Computed values

PET-OMAD-S (machine-learned potential) run on AgGa₂PdTi₂ (P-6m2) finished: volume = 15 Å³/atom